Calculated properties

Cl3FLi4 (Pm-3m) was studied in PET-OMAD-S (machine-learned potential) (remark: doubtful: the cell and its end members may not have kept one structure), where its LiF–LiCl mixing energy (Fm-3m endmembers as reference) equals 108.6 meV per atom.